DFT results

Crystal; Space group; System; Functional; Remark; Result
Fe3Co2Pd4Ni3; Pmm2; neutral Pd-on-Co antisite defect (Pd_Co) (next to 2 Co, 4 Fe and 6 Pd), 48-atom host supercell; r2SCAN; -; "DOS near EF (about ±0.4 eV) 0.567 states/eV per atom; spin polarisation of the electronic states near the Fermi level -52.29 %; total spin moment ms of the cell 65.7 Bohr magnetons; maximum local spin moment 3.387 Bohr magnetons"
La2NiS; Cmcm; (001) surface, 6.2 Å film; HISS; -; calculated band gap 0.00 eV
Ba2N; R-3m; (10-11) surface, 6.7 Å film; SOGGA; -; DOS near EF (about ±0.2 eV) 0.548 states/eV per atom
GdScGe; I4/mmm; (100) surface, 4.2 Å film; PBEsol; -; "mean nearest-neighbour distance 2.773 angstrom; slab thickness d between the centres of the outermost atoms 2.899 angstrom; smallest interatomic separation 2.695 angstrom"
La3ScO6; Amm2; (010) surface, 14.0 Å film; r2SCAN; doubtful: the cell's symmetry or starting geometry may have kept it from a lower structure; ionisation energy 4.71 eV
HfS2Cl2; C2/m; -; optB86b-vdW; -; calculated direct band gap 1.646 eV
Mg4La2IrRh; Amm2; Ca substituting for Mg (Ca_Mg) (next to 2 Ir, 5 La, 4 Mg and 1 Rh), 1 in every 12 substituted; HISS; -; DOS near EF (about ±0.4 eV) 0.500 states/eV per atom
InGa3P3As; R3m; -; r2SCAN; -; "lattice parameter a 3.962 angstrom; c-axis lattice parameter 39.16 angstrom"
cubic Laves phase NbCr2; -; vanadium substituting for Cr, 1 in every 16 substituted; PBEsol; -; DOS near EF (about ±0.4 eV) 1.069 states/eV per atom
Zr2Ta3Ir; P63/mmc; neutral Ta-on-Ir antisite defect (Ta_Ir), 36-atom host supercell; r2SCAN; -; maximum change in position of a host atom 0.047 angstrom
YRuRhSn(110) surface; F-43m; 9.2-Å-thick slab; PBEsol; -; work function 3.88 eV
Zr2PtSi2; P4/mbm; Au substituting for Pt, 1 in 6; HSE06; -; DOS near EF (about ±0.4 eV) 0.311 states/eV per atom
Sn3GeS3Se5; P3m1; neutral Se vacancy (site 3 of 5), 48-atom cell, from the pure elements; PET-OMat-S (machine-learned potential); doubtful: it includes the strain energy of another functional's geometry; formation energy 1.03 eV
Ag2GeTe3(010) surface; Cc; 20.0-Å-thick slab; PBEsol; -; γ_surf 0.31 J/m²
Y2Cu3Ga2; C2/m; -; r2SCAN; -; "lattice parameter a 10.26 angstrom; b-axis lattice constant 4.141 angstrom; c-axis lattice parameter 6.369 angstrom; mass per unit volume 6.764 g/cm^3; mean nearest-neighbour distance 2.598 angstrom; β angle of the conventional unit cell 112.8 °"
Ir6Zn5Ge(010) surface; Cmmm; 6.4-Å-thick slab; r2SCAN+SOC; doubtful: it includes the strain energy of another functional's geometry; γ_surf 1.94 J/m²